Calculated properties

r2SCAN predicts that V_S^{0} in RbBaTaS4 (Pnma, orthorhombic) (S-rich regime) has an E_f of 4.06 eV. HSE06 predicts that NaHoO2 (C2/c) (remark: 4f levels left out) has a calculated band gap of 5.95 eV.